First-principles data

Calculations on C on O's site next to interstitial H in alpha-quartz SiO2 (space group P3221) (net spin 1 μB at charge 0 and 0 μB at charge -1) with DD-r2SCAN (remark: such values missed their lab check) yield a photon energy of vertical emission on electron capture at charge 0, if radiative of 2.31 eV, a vertical photoionisation energy for electron release from charge state -1 of 4.73 eV, an E_em^vert (h⁺ capture, initial q = -1) of 5.85 eV and a vertical absorption energy for exciting a valence band electron to the defect at charge 0 of 8.27 eV. With r2SCAN+rVV10, we obtain for BCl2 adsorbed on hydroxylated α-Al2O3(0001), with 15.3 bridging OH per nm² (coverage 0.73 per nm², intact) a length of the shortest adsorbate-to-surface B-O bond of 1.48 angstrom, a smallest H-acceptor separation among surface-donated O-H···Cl hydrogen bonds of 2.14 angstrom and a largest-magnitude change in B-Cl bond length on adsorption (signed) of 0.143 angstrom. Calculations on the polar o-phase of Hf0.5Zr0.5O2 (Pca2₁) ((111) film, 0% biaxial strain, Hf16Zr16O64 SQS cell, homogeneous polarization switching with polar and spacer layers interchanged) with PBEsol (remark: not checked against measurements) yield a ½ΔP on switching, c-axis component of 54.5 μC/cm2. With RPA@PBEsol//r2SCAN+rVV10, we obtain for TiCl4 adsorbed on hydroxylated β-Ga2O3(010), with 5.8 terminal OH and 5.8 bridging OH per nm² (coverage 0.73 per nm², intact) (remark: not checked against measurements) an adsorbate binding energy E_b (more negative = stronger binding) of -1.54 eV. With RPBE, we obtain for the asymmetric 70.5° tilt grain boundary about [110], (0 0 1)/(-2 2 1) in bcc Mo (remark: not checked against measurements) a γ_GB of 1.25 J/m2. Calculations on N_O in amorphous In-Ga-Zn-O (In:Ga:Zn = 2:1:2) (O site, original bond lengths 1.98 Å (Zn), 2.08 Å (In), 2.09 Å (In)) with r²SCAN (remark: a learned potential made the glass; not checked against measurements, and a related check on crystals missed; a single hole may be bound too weakly; one site in one model) yield an effective U parameter (correlation energy) of 0.64 eV. Calculations on the F_i–F_O complex in InGaZnO4 (space group P2/m) (Ga and Zn ordered in rows, charge +1, spin 1/2, on the O site with 2 Ga and 2 Zn at a mean 1.99 Å, about C1 symmetry, nucleus: O with 1 Ga at 1.81 Å and 2 Zn at 2.11 to 2.13 Å, with the most spin) with r2SCAN on HSE06 geometries yield a ¹⁷O quadrupole coupling constant of -6.05 MHz and an atomic spin population (Voronoi partitioning) of 0.451 electrons. Calculations on H interstitial near the amorphous HfO2/amorphous InGaZn4O7 interface (d = 1.8 Å from interface 1 into a-HfO2, bonding: 1 O (q = +1), 1 Ga + 1 Zn (q = -1)) with HSE06 (remark: one site in one model; one charge is only metastable; its depth differs with its charge; this method missed its lab check) yield a (+1/-1) charge transition level above the a-InGaZn4O7 VBM of 3.29 eV, an E_CBM(a-InGaZn4O7) − ε(+1/-1) of -0.82 eV, a (+1/-1) charge transition level above the a-HfO2 VBM of 3.05 eV and an E_CBM(a-HfO2) − ε(+1/-1) of 2.51 eV. Calculations on the reaction MoCl5 → MoCl4* + Cl* (opening one of the surface's Si-N bonds) on amorphous Si3N4 bearing 4.3 fluorine atoms and 4.3 NH groups per square nanometer (1.16 nm² surface unit cell, gas-phase pressure of 10 Pa) with transition-state theory on r2SCAN+rVV10 (remark: this method missed its lab check on sticking probabilities; its edge-sharing tetrahedra may be unusually reactive; one patch of a glass that a learned potential made; the product can fall back, so it assumes a further step that takes 1 s; the slab has a lower form; with estimated vibrations) yield a log10 of net reaction events per site per second at 150 °C, disregarding competing reactions of -3.0, a log10 of net reaction events per site per second at 250 °C, disregarding competing reactions of -5.0, a log10 of net reaction events per site per second at 350 °C, disregarding competing reactions of -6.4 and a log10 of net reaction events per site per second at 450 °C, disregarding competing reactions of -7.4. Calculations on the gas-phase oxygen transfer Ir(acac) + N2O → IrO(acac) + N2 (acac: acetylacetonate) with ωB97M-V//ωB97X-D3(BJ) yield a singlet-path transmission coefficient κ (Eckart tunneling, highest TS, 100 °C) of 1, a singlet-path transmission coefficient κ (Eckart tunneling, highest TS, 200 °C) of 1, a singlet-path transmission coefficient κ (Eckart tunneling, highest TS, 300 °C) of 1 and a singlet-path transmission coefficient κ (Eckart tunneling, highest TS, 400 °C) of 1. Calculations on a neutral Sb atom on Si's site in clean Si(001) 2×1 (cell cross-section 2.36 nm² parallel to the surface) with r2SCAN+rVV10 (remark: this method missed its lab check) yield a segregation energy from the ninth to the top atomic layer, negative if favourable of -1.69 eV, an E_seg, 9th → 2nd layer (negative if favorable) of -0.45 eV, a ΔE(9→3) between dimer rows, negative when favorable of -0.36 eV, an E_seg, 9th → 3rd layer, under a dimer row (negative if favorable) of -0.16 eV, a ΔE_seg (L9 → L4, trough site between dimer rows), <0 favourable of -0.32 eV and a segregation energy from the ninth to the fourth atomic layer (under a dimer row), negative if favourable of -0.25 eV. With ωB97X-D3(BJ), we obtain for gaseous AsH2(OEt)⁺ (doublet, cation of: ethoxyarsine) a Hirshfeld charge on As of 0.62 e, a q_Hirshfeld of each terminal H on the central As of 0.08 e, a Hirshfeld charge on the ethoxy ligand of 0.20 e, an As Hirshfeld spin population of 0.57, a Hirshfeld N_α − N_β for each terminal H on the central As of 0.07 and a Hirshfeld ρ_spin(OEt) of 0.30. Calculations on the reaction cyclo[C(CH(CH3)2)CHCHC(CH3)(O)CHCH]* → cymene* + O* on Ru(10-15) (cymene: p-cymene) with r2SCAN+rVV10//rev-vdW-DF2 (remark: the same calculation in rev-vdW-DF2 missed its lab check) yield an activation barrier relative to the adsorbed reactant of 0.21 eV. Calculations on the aqueous cleavage of the Ga-N bond of [Ga(OH)3-NH2]⁻ (a cluster model of GaN in an alkali) by H2O2 (keeping its O-O bond) (3 extra explicit H2O, [etchant] = 1 M, incoming ligand coordinates to the metal first) with ωB97M-V/SMD//B3LYP-D4 (remark: this method missed its lab check; the metal has fewer neighbors than in many solids, so may react far more easily than its film; the metal may hold too few waters; ωB97M-V's barriers on metals are below measured ones) yield a maximum Gibbs energy rise from the reactants or any minimum to a later transition state at 25 °C of 30.9 kJ/mol and a lg(k/s⁻¹) per bond from Eyring theory at 25 °C and c(etchant) = 1 mol/L of 7.4. With RPA+rSE@PBEsol//r2SCAN+rVV10, we obtain for acetic acid adsorbed on Si(100)-(2×1), with one OH and one H on each dimer, and every OH on the same side of the row (coverage 0.85 × 10¹⁴ cm⁻², molecular state) (remark: not checked against measurements; at best metastable, as a reacted form is lower in r2SCAN+rVV10) an adsorbate binding energy E_b (more negative = stronger binding) of -0.78 eV. With RPBE on rescaled rev-vdW-DF2 geometries, we obtain for B in place of one Si atom in the top plane of the Si/Ti-terminated C54-TiSi2(131) surface (a < b < c setting, B relaxes off-site) (remark: the same calculation in rev-vdW-DF2 missed its lab check on pure metals) an E_form(B_Si) with respect to BH3(g) − 3/2 H2(g) and solid Si of 0.01 eV and a segregation energy E_seg with respect to the same type of site at a depth of 4.6 Å (negative if this site is favoured) of -0.84 eV. With a collision-limit estimate on PBE0-D3(BJ), we obtain for the gas-phase reaction [La(iBu)3]2 → 2 La(iBu)3 (remark: not checked against measurements) a log10 of the upper-bound first-order rate constant (s⁻¹) in the high-pressure limit at 200 °C of 1.8, a log10 of the upper-bound first-order rate constant (s⁻¹) in the high-pressure limit at 300 °C of 4.9 and a log10 of the upper-bound first-order rate constant (s⁻¹) in the high-pressure limit at 400 °C of 7.1. Calculations on monoclinic (P21/c) ZrO2 with Dy on 18.8% of the cation sites and compensating vacancies on 4.69% of the O sites (stress-free, one quasi-random Zr26Dy6O61 cell) with r²SCAN (remark: not checked against measurements) yield an average high-frequency dielectric constant ε_∞ of 4.62. With LDA, we obtain for a parallel-stacked heterobilayer of SnS2 on GaSe sliding from the AbbA BcA to the AbbA CaB configuration (site order bottom to top, uppercase = anion, coherently strained layers) (remark: not checked against measurements; the LDA lacks long-range dispersion) an interlayer binding energy (in AbbA BcA stacking) of 10.26 meV/Å². Calculations on an inhibitor layer of trimethoxy(propyl)silane (bound by Si(nPr)(OMe)3 → SiC6H15O3* + ½ H2) on bare Cu(111) (1.48 nm² cell) with optB88-vdW//r2SCAN+rVV10 (remark: r2SCAN+rVV10 missed its lab check on layers' densities and losses; this layer may not form) yield a reaction energy per newly adsorbed molecule as the surface density rises from 0 to 0.7 molecules/nm² of -0.09 eV and a reaction energy per newly adsorbed molecule as the surface density rises from 0.7 to 1.3 molecules/nm² of -0.13 eV. With HSE06 on r2SCAN+rVV10 geometries, we obtain for a free-standing (100) film of 3 cation layers cut from tetragonal (P42/nmc) ZrO2 (indexed on a 3.6 × 3.6 × 5.2 Å cell, bare) (remark: not checked against measurements; the film left that phase as it relaxed, and what it became depends on the search) a surface excess energy per unit area relative to the parent crystal, averaged over both sides of 1.229 J/m2, a total energy relative to the bulk m-phase (P21/c) of 1051.8 meV per cation and a magnitude of the vacuum-level step across the film of 0.09 eV. With transition-state theory on PBE0-D3(BJ), we obtain for the gas-phase reaction Te(OMe)2 + NH3 → Te(NH2)(OMe) + MeOH (remark: not checked against measurements; the barrier from the reactants' complex may be much higher) a common logarithm of the pseudo-unimolecular rate constant in s⁻¹ at 200 °C with the co-reactant at 100 Pa of -4.8, a common logarithm of the pseudo-unimolecular rate constant in s⁻¹ at 300 °C with the co-reactant at 100 Pa of -3.6 and a common logarithm of the pseudo-unimolecular rate constant in s⁻¹ at 400 °C with the co-reactant at 100 Pa of -2.7. With transition-state theory on optB88-vdW//r2SCAN+rVV10, we obtain for (cyclopentadienyl)tris(dimethylamido)hafnium adsorbed on a full inhibitor layer of hexafluoroacetylacetone (enol) (bound by Hhfac + OH* → C5HO2F6* + H2O; 2.5 per nm²), less one molecule per cell, on amorphous HfO2 with 6.7 OH per 100 Å² of surface (1.19 nm² surface unit cell, gas-phase pressure of 10 Pa) (remark: not checked against measurements; one patch of a glass that a learned potential made; the reference layer relaxed to a lower form; with estimated vibrations) a log10 of the equilibrium fractional coverage by the intact molecule at 250 °C, ignoring reactions of -3.4. With HSE06, we obtain for Al-doped polar orthorhombic ZrO2 (Pca2₁) with Al on 6.25% of cation sites and charge-compensating vacancies on 1.56% of O sites (zero pressure, one Zr30Al2O63 SQS) (remark: not checked against measurements) a unit-cell dimension a of 5.260 angstrom, a cell length b of 5.038 angstrom and a lattice parameter c of 5.067 angstrom. With PBE0-D3(BJ)//ωB97X-D3(BJ), we obtain for the dissociative (e,2e) reaction of gas-phase GaHCl2 leading to neutral GaCl2 and the H⁺ ion (remark: not checked against measurements) a thermodynamic threshold (T = 0 K) of 16.77 eV. Calculations on a Si atom (bonded to 4 Cl) of intact adsorbed SiCl4 on uncovered (111) face of rhodium (surface coverage 1.01 nm⁻²) with r2SCAN on r2SCAN+rVV10 geometries (remark: at best metastable, as a reacted form is lower) yield a ground-state QTAIM charge of Si of 2.88 e, a Bader charge on core-ionised Si, counting the hole's positive charge of 1.98 e and a Bader electron gain ΔN of the adsorbate in response to core ionization (overestimates the transferred charge) of 0.84. With r²SCAN, we obtain for the O_N–Li_Al complex in wurtzite AlN (space group P6_3mc) (lowest formation energy configuration for each q) (remark: the spin is unsure; not checked against measurements) a minimum eigenvalue of the elastic dipole tensor P(q = +1), electron chemical potential at the VBM (positive for a defect that expands the host) of -1.8 eV, a median eigenvalue of P_ij for q = +1 and E_F = E_v (positive = lattice expansion) of 2.9 eV and a largest principal value of the elastic dipole tensor in charge state +1 with the Fermi level at the VBM (positive for lattice expansion) of 7.1 eV. Calculations on the gas-phase reaction Ru(tmm)(CO)2 + Si(CH3)(OSiH3)3 → Ru(Si(OSiH3)3)(CH3)(tmm)(CO)2 (second reactant: a molecular model of a methyl; surface modeled: a low-k organosilicate; tmm: trimethylenemethane) with transition-state theory with Eckart tunneling on r2SCAN-D4//ωB97X-D3(BJ) (remark: not checked against measurements; the pair has a much lower bound form, so the molecule may stay on the site instead) yield a log10 k at 100 °C (high-pressure limit, k in cm³ molecule⁻¹ s⁻¹) of -22.3, a log10 k at 200 °C (high-pressure limit, k in cm³ molecule⁻¹ s⁻¹) of -21.2, a log10 k at 300 °C (high-pressure limit, k in cm³ molecule⁻¹ s⁻¹) of -20.4 and a log10 k at 400 °C (high-pressure limit, k in cm³ molecule⁻¹ s⁻¹) of -19.9. With transition-state theory with Eckart tunneling on ωB97M-V//ωB97X-D3(BJ), we obtain for the gas-phase reaction RuCp2 + C6H5OH → Ru(OC6H5)Cp + CpH (second reactant: a molecular model of a phenolic hydroxyl; surface modeled: an oxidised carbon mask, or a resist) (remark: not checked against measurements) a log10 k at 100 °C (high-pressure limit, k in cm³ molecule⁻¹ s⁻¹) of -41.2, a log10 k at 200 °C (high-pressure limit, k in cm³ molecule⁻¹ s⁻¹) of -35.5, a log10 k at 300 °C (high-pressure limit, k in cm³ molecule⁻¹ s⁻¹) of -31.9 and a log10 k at 400 °C (high-pressure limit, k in cm³ molecule⁻¹ s⁻¹) of -29.3. Calculations on the reaction Me-amd* → CH3NC(CH2)NCH3* + H* on Si-terminated MnP-type RhSi(011) (axes b < a < c) (Me-amd: N,N'-dimethylacetamidinate) with harmonic transition-state theory on r2SCAN+rVV10//rev-vdW-DF2 (remark: the same calculation in rev-vdW-DF2 missed its lab check on barriers) yield a log10 k_fwd (s⁻¹) at 200 °C of 1.2, a log10 k_fwd (s⁻¹) at 300 °C of 3.2, a log10 k_fwd (s⁻¹) at 400 °C of 4.6 and a log10 of the reverse rate constant in s⁻¹ at 300 °C, per site at unit coverages of 8.0. With detailed balance with unit sticking on optB88-vdW//rev-vdW-DF2, we obtain for the SiI3OC(CH3)(CHC(CH3)(O)) adsorbate on the Si-terminated IrSi(011) slab (bulk lattice constants b < a < c) (remark: the same calculation in rev-vdW-DF2 missed its lab check on binding energies; a lower, chelated state may have been missed) a desorption rate constant at 200 °C, log10(k/s⁻¹) of -7.6, a desorption rate constant at 300 °C, log10(k/s⁻¹) of -2.8 and a desorption rate constant at 400 °C, log10(k/s⁻¹) of 0.5. Calculations on the etch step CCl4(g) → CCl3 (on 2 Pd) + Cl (on 3 Pd), where the CCl3 is held only through its Cl, with no bond from its C to the surface (CCl4 breaking its C-Cl bond) on (111)-oriented palladium with a clean surface (simulation cell with a 1.05 nm² cross-section parallel to the surface) with rev-vdW-DF2//r2SCAN+rVV10 (remark: not checked against measurements; a far lower form of the product probably exists; its electronic state is in doubt) yield a product energy with respect to the separated reactants of -0.75 eV.